DFT results

DFT-r2SCAN gives Nb3CuN (Pm-3m) (on the lattice of Nb3AuN) a N(E) within ~0.2 eV of EF of 0.879 states/eV per atom, an intraband plasma frequency ωp (isotropic average) of 4.029 eV and an orientation-averaged ρλ product of 9.588 10⁻¹⁶ Ω m².
BEEF-vdW gives TiV2CN2 (P3m1, no. 156) (at the lattice parameters of TiW2CN2) (remark: doubtful: the cells may be in different spin or electronic states, so their differences needn't come from the stated change) a N(E) within ~0.2 eV of EF of 0.631 states/eV per atom.
DFT (LDA) gives YAu2Mg2 (I4/mmm, no. 139) a N(E) within ~0.2 eV of EF of 0.505 states/eV per atom.
DFT-r2SCAN predicts that SnCSi (Imm2) (+1.2% biaxial strain in the (001) plane) has a N(E) within ~0.2 eV of EF of 0.159 states/eV per atom, a ΔE vs. the undeformed cell of 2.776 meV atom⁻¹ and a ⟨σ∥⟩ (tension positive) of 2.099 GPa.
DFT-r2SCAN gives TiAl3-type Pd3In (I4/mmm) (at 7.5 GPa) a N(E) within ~0.2 eV of EF of 0.355 states/eV per atom and a ⟨vF⟩ of 7.380 10⁵ m/s.
BEEF-vdW gives AgCuAl2 (I-4m2, no. 119) a N(E) within ~0.2 eV of EF of 0.355 states/eV per atom, a ⟨vF⟩ of 10.01 10⁵ m/s, an intraband plasma frequency ωp (isotropic average) of 8.199 eV, an in-plane Drude plasma frequency of 8.473 eV, a free-carrier plasma energy in the c direction of 7.622 eV and an orientation-averaged ρλ product of 8.032 10⁻¹⁶ Ω m².
DFT-HSE06 gives LaPd2In (R-3m, no. 166) a N(E) within ~0.2 eV of EF of 0.438 states/eV per atom, a ⟨vF⟩ of 6.680 10⁵ m/s, a Hill shear modulus of 31.12 GPa, a Young's modulus E in the Hill approximation of 82.42 GPa, a C11 of 140.4 GPa and a C12 of 69.42 GPa.
DFT-PBEsol gives ZnNi2In (P6_3/mmc, no. 194) a N(E) within ~0.2 eV of EF of 0.561 states/eV per atom, a Hill shear modulus of 57.11 GPa, a Young's modulus E in the Hill approximation of 150.8 GPa, a C11 of 223.1 GPa, a C12 of 108.6 GPa and a C13 of 92.77 GPa.